{"formula": "a-SiO₂ with a surface OH coverage of 4.1 per nm²", "case": "reaction O-H* + HfCp(NMe2)3 → O-Hf(C5H5)(NMe2)2* + HNMe2 (HfCp(NMe2)3 = (cyclopentadienyl)tris(dimethylamido)hafnium) at a full inhibitor layer of butanoic acid (bound by nPrCOOH + OH* → C4H7O2* + H2O; 3.4 per nm²), in-plane cell area 1.45 nm²", "xc": "HSE06-D3(BJ)//r²SCAN+rVV10", "remark": "not checked against measurements; from a constrained structure, not a true saddle; one patch of a glass that a learned potential made; the slab has a lower form", "TS energy relative to separated reactants [eV]": 0.42, "ETS − EIS, with the adsorbed state as initial state (IS) [eV]": 1.32, "increase in TS energy caused by the inhibitor, relative to the uninhibited surface, each at its best site [eV]": 2.09}
{"formula": "a-Si₃N₄ with 4.3 NH₂/nm² and 4.3 NH/nm²", "case": "reaction [C11H19O2]* + Hf(NMe2)4 → NMe2* + [C11H19O2]Hf(NMe2)3 (Hf(NMe2)4 = tetrakis(dimethylamido)hafnium) at a full inhibitor layer of 2,2,6,6-tetramethyl-3,5-heptanedione (enol) (bound by Hthd + NH2* → C11H19O2* + NH3; 1.7 per nm²), in-plane cell area 1.16 nm²", "xc": "ωB97M-V//r²SCAN+rVV10", "remark": "not checked against measurements; from a constrained structure, not a true saddle; its edge-sharing tetrahedra may be unusually reactive; one patch of a glass that a learned potential made; the slab has a lower form", "TS energy relative to separated reactants [eV]": 6.11, "ETS − EIS, with the adsorbed state as initial state (IS) [eV]": 6.90}
{"formula": "bare Cu(111)", "case": "reaction Zr(NMe2)4 → Zr(NMe2)3* + NMe2* (Zr(NMe2)4 = tetrakis(dimethylamido)zirconium) at a full inhibitor layer of acetic acid (bound by AcOH → C2H3O2* + ½ H2; 6.7 per nm²), 1.48 nm² cell", "xc": "rev-vdW-DF2//r²SCAN+rVV10", "remark": "not checked against measurements; an unconfirmed saddle; the inhibitors move aside, over an unknown barrier", "TS energy relative to separated reactants [eV]": 1.05, "ETS − EIS, with the adsorbed state as initial state (IS) [eV]": 1.53, "increase in TS energy caused by the inhibitor, relative to the uninhibited surface, each at its best site [eV]": 1.91}
{"formula": "bare Ru(0001) surface", "case": "reaction Ru(C6H6)(chd) → C12H13Ru* + H* (by C-H scission; Ru(C6H6)(chd) = (benzene)(1,3-cyclohexadiene)ruthenium) at a full inhibitor layer of bis(dimethylamino)dimethylsilane (bound by SiMe2(NMe2)2 → SiC6H17N2* + ½ H2; 1.9 per nm²), in-plane cell area 1.57 nm²", "xc": "rev-vdW-DF2//r²SCAN+rVV10", "remark": "not checked against measurements; an unconfirmed saddle; the inhibitors move aside, over an unknown barrier", "TS energy relative to separated reactants [eV]": 0.43, "ETS − EIS, with the adsorbed state as initial state (IS) [eV]": 1.07, "increase in TS energy caused by the inhibitor, relative to the uninhibited surface, each at its best site [eV]": 3.05}
{"formula": "a-Al₂O₃ with a surface OH coverage of 7.2 per nm²", "case": "reaction O-H* + PH3 → O-PH2* + H2, in-plane cell area 1.11 nm²", "xc": "HSE06-D3(BJ)//r²SCAN+rVV10", "remark": "r2SCAN+rVV10 missed its lab check on barriers; one patch of a glass that a learned potential made; other bonds change too; the slab has a lower form", "TS energy relative to separated reactants [eV]": 1.87}
{"formula": "bare W(110) surface", "case": "reaction [C4H3N]H* + HfCp(NMe2)3 → [C4H3N]Hf(C5H5)(NMe2)2* + HNMe2 (HfCp(NMe2)3 = (cyclopentadienyl)tris(dimethylamido)hafnium) at a full inhibitor layer of pyrrole (bound by pyrrole → C4H4N* + ½ H2; 4.7 per nm²), less one molecule per cell,, in-plane cell area 1.48 nm²", "xc": "optB88-vdW//r²SCAN+rVV10", "remark": "not checked against measurements; from a constrained structure, not a true saddle", "TS energy relative to separated reactants [eV]": -0.50, "ETS − EIS, with the adsorbed state as initial state (IS) [eV]": 0.82}
{"formula": "amorphous HfO2 with 6.7 OH per nm²", "case": "reaction O-[C3H9Si]* + Hf(MeCp)2Me(OMe) → O-Hf(MeCp)2(OMe)* + [C3H9Si]Me (Hf(MeCp)2Me(OMe) = methoxo(methyl)bis(methylcyclopentadienyl)hafnium) at a full inhibitor layer of (dimethylamino)trimethylsilane (bound by SiMe3(NMe2) + H* → SiC3H9* + C2H7N; 2.5 per nm²), less one molecule per cell,, 1.19 nm² cell", "xc": "optB88-vdW//r²SCAN+rVV10", "remark": "not checked against measurements; an unconfirmed saddle; one patch of a glass that a learned potential made", "TS energy relative to separated reactants [eV]": 1.70, "ETS − EIS, with the adsorbed state as initial state (IS) [eV]": 3.12}